HSE12s predicts that the Au5Ag4 (100) surface (I4/mmm, #139) (17.3 Å thick layer) (remark: doubtful) has a density of electronic states g(E) within roughly 0.2 eV on either side of the Fermi level of 0.296 states/eV per atom. r2SCAN+rVV10 gives a neutral S vacancy in Sc4PS4 (I4/m) (36-atom cell, from the pure elements) a defect formation energy of 4.83 eV. HSE06 gives Pb on the Pt site (Pb_{Pt}) in Pt2Si (I4/mmm, #139) (1 in every 16 substituted) a ΔE_sub of 4.46 eV. r2SCAN+rVV10 predicts that the (110) surface of Hf5MnFe4 (P4/mmm) (8.8 Å film) has a computed band gap of 0.00 eV. SevenNet-l3i5 (machine-learned potential) predicts that a neutral Ge-on-Si antisite (Ge_{Si}) (site 1 of 6) in Sn3GeSi6 (Cm, #8) (30-atom supercell, referenced to the pure elements) has a defect formation energy of -0.33 eV. HSE06 predicts that a neutral O vacancy (V_{O}) (site 3 of 5) in SrPb3Ti4O12 (Amm2, #38) (calculated in a cell of 40 atoms) (remark: doubtful: it relaxed to a cell whose proportions differ from the given one's by over 8%) has a computed largest Eg near the Fermi energy of 1.789 eV and a computed HOMO-LUMO gap of 1.571 eV. r²SCAN gives Ti8Ru6CuAg (Fmm2, #42) a density of 8.169 g/cc, a mean NN distance of 2.651 Å, an a of 6.189 Å, a unit-cell edge length b of 8.742 Å, a c-axis length of 17.44 Å and a Cu–neighbour distance averaged over the 8 closest atoms of 2.657 Å. AM05 predicts that RbAg2AuSe2 (C2/m, #12) has a computed band gap of 1.60 eV. PBEsol gives Sc4Sb4SeS3 (I4mm, #107) an average volume per atom of 21.4 Å3/atom. r2SCAN+SOC gives a neutral Ba vacancy (V_{Ba}) in Ba2Ag6As5 (I4/mmm, #139) (calculated in a cell of 26 atoms) a density of electronic states g(E) within roughly 0.4 eV on either side of the Fermi level of 0.288 states/eV per atom. PBEsol predicts that ZrFeNi3Pd (R3m, #160) has a heat of formation of -0.25 eV atom⁻¹. GAM predicts that Pb on the Ga site (Pb_{Ga}) (2-fold site) in ScNiGa4 (P21/m, #11) (1 in every 16 substituted) (remark: doubtful: it includes the strain energy of another functional's geometry) has a ΔE_sub of 1.64 eV. PBEsol predicts that MnFeAlB2 (C2/m) has a density of electronic states g(E) within roughly 0.4 eV on either side of the Fermi level of 0.514 states/eV per atom, a spin polarisation near the Fermi level of 25.52 %, a highest spin magnetic moment among all atomic sites of 1.047 Bohr magnetons and an energy of mixing ΔE_mix (reference states: Mn2AlB2 and Fe2AlB2, both in space group Cmmm) of 10.22 meV per atom. PBEsol gives a neutral Bi vacancy (V_{Bi}) in RbGaBiH (P3m1, #156) (calculated in a cell of 36 atoms) (remark: doubtful) a net spin magnetization integrated over the cell of 0.492 Bohr magnetons and a highest spin magnetic moment among all atomic sites of 0.009 Bohr magnetons. PET-MAD-S 1.6 (machine-learned potential) gives Lu substituting for Zr in rock-salt ZrN (Fm-3m) (1 in 27) a ΔE_sub of -0.53 eV. PBEsol predicts that Cu4CoSnSiS7 (P1) (remark: not the ground state) has a heat of formation of -0.41 eV atom⁻¹.